Task: estimate the LAK on r²SCAN geometries result for an O atom (bonded to 1 Ga and 3 Zn at 1.92 to 2.15 Å) in a-GaZnO (Ga:Zn = 1:5) (non-defective cell, melt-quench realization 1) (remark: such values missed their lab check; a learned potential made the glass).
Answer: ¹⁷O quadrupole coupling constant (C_Q) -2.19 MHz

Q: What does HSE06 on r²SCAN geometries give for an O atom (bonded to 1 In and 2 Ga at 1.86 to 2.22 Å) in amorphous multicomponent oxide with In, Ga and Zn cations in a mole ratio of 1:3:2 (non-defective cell, melt-quench realization 4) (remark: such values missed their lab check; a learned potential made the glass)?
A: The ¹⁷O quadrupole coupling constant (C_Q) is 5.88 MHz.

Task: estimate the LAK on r²SCAN geometries result for an O atom (bonded to 1 In and 2 Zn at 1.89 to 2.07 Å) in a-InZnO (In:Zn = 1:1) (non-defective cell, melt-quench realization 2) (remark: such values missed their lab check; a learned potential made the glass).
Answer: ¹⁷O quadrupole coupling constant (C_Q) 4.32 MHz

Task: estimate the HSE06 on r²SCAN geometries result for an O atom (bonded to 3 In and 1 Zn; 3.83 Å from the defect) at an O vacancy (charge 0; the missing O was bonded to 4 In; nearest metals In at 1.5 Å, In at 2.1 Å, In at 2.2 Å, In at 2.6 Å and Zn at 3.7 Å) in amorphous multicomponent oxide with In, Ga and Zn cations in a mole ratio of 5:1:6 (remark: such values missed their lab check; a learned potential made the glass).
Answer: ¹⁷O quadrupole coupling constant (C_Q) -0.89 MHz

Q: What does r²SCAN with semicore states give for an O atom (bonded to 3 Ga at 1.83 to 1.99 Å) in amorphous InGaZnO4 (cooled at 3 K/ps) (defect-free, quenched sample 8) (remark: such values missed their lab check; a learned potential made the glass)?
A: The ¹⁷O quadrupole coupling constant (C_Q) is 5.50 MHz.

Q: What does HSE06 on r²SCAN geometries give for an O atom (bonded to 1 In and 2 Ga; 3.76 Å from the defect) at interstitial H (charge -1; as a hydroxyl; nearest metals Ga at 2.4 Å, Ga at 2.5 Å, In at 2.7 Å, In at 2.7 Å and Ga at 2.7 Å) in a-InGaO (In:Ga = 1:1) (remark: such values missed their lab check; a learned potential made the glass; metals trap two of the electrons, and in HSE06 such forms are almost never as stable as charge +1; includes a lasting rearrangement of the glass)?
A: The ¹⁷O quadrupole coupling constant (C_Q) is 6.65 MHz.

Task: estimate the r²SCAN with semicore states result for an O atom (bonded to 2 In and 1 Ga at 1.90 to 2.22 Å) in amorphous multicomponent oxide with In, Ga and Zn cations in a mole ratio of 3:1:2 (non-defective cell, melt-quench realization 5) (remark: such values missed their lab check; a learned potential made the glass; the sign means little, as η is near 1).
Answer: ¹⁷O quadrupole coupling constant (C_Q) -3.31 MHz

Task: estimate the LAK on r²SCAN geometries result for an O atom (bonded to 2 In and 1 Zn; 3.45 Å from the defect) at interstitial H (charge +1; as a hydroxyl; nearest metals In at 2.5 Å, Ga at 2.7 Å, In at 2.7 Å, In at 2.9 Å and Ga at 2.9 Å) in amorphous multicomponent oxide with In, Ga and Zn cations in a mole ratio of 2:1:2 (remark: such values missed their lab check; a learned potential made the glass).
Answer: ¹⁷O quadrupole coupling constant (C_Q) -4.44 MHz

Q: What does HSE06 on r²SCAN geometries give for an O atom (bonded to 4 In; to 3 In without the defect; 2.73 Å from the defect) at an O vacancy holding two H (charge 0; as two H on metals; the missing O was bonded to 3 In; nearest metals In at 1.7 Å, In at 2.3 Å, In at 2.3 Å, In at 3.1 Å and In at 3.6 Å) in amorphous In-Ga-Zn oxide (In:Ga:Zn = 10:1:1) (remark: such values missed their lab check; a learned potential made the glass)?
A: The ¹⁷O quadrupole coupling constant (C_Q) is 1.97 MHz.

Q: What does LAK on r²SCAN geometries give for an O atom (bonded to 3 Ga; 2.79 Å from the defect) at interstitial H (charge -1; as H on metal; nearest metals Ga at 1.6 Å, In at 2.5 Å, Ga at 3.0 Å, Ga at 3.2 Å and Ga at 3.5 Å) in amorphous In-Ga oxide (In:Ga = 1:5) (remark: such values missed their lab check; a learned potential made the glass; usually not the lowest form at this charge)?
A: The ¹⁷O quadrupole coupling constant (C_Q) is 5.33 MHz.

Q: What does HSE06 on r²SCAN geometries give for an O atom (bonded to 4 In at 2.11 to 2.32 Å) in amorphous In-Zn oxide (In:Zn = 5:1) (defect-free, quenched sample 2) (remark: such values missed their lab check; a learned potential made the glass; the sign means little, as η is near 1)?
A: The ¹⁷O quadrupole coupling constant (C_Q) is -1.66 MHz.

Task: estimate the LAK on r²SCAN geometries result for an O atom (of a hydroxyl; neighbours In at 2.17 Å (which has 5 O), In at 2.32 Å (6 O), In at 2.37 Å (6 O); H at 0.978 Å; 0.98 Å from the defect) at interstitial H (charge -1; as a hydroxyl; nearest metals In at 2.6 Å, In at 2.7 Å, In at 2.8 Å, In at 2.9 Å and In at 3.1 Å) in amorphous In-Ga oxide (In:Ga = 3:1) (remark: such values missed their lab check; a learned potential made the glass; it may ionize in a larger cell; metals trap two of the electrons, and in HSE06 such forms are almost never as stable as charge +1).
Answer: ¹⁷O quadrupole coupling constant (C_Q) -5.20 MHz and EFG tensor asymmetry 0.26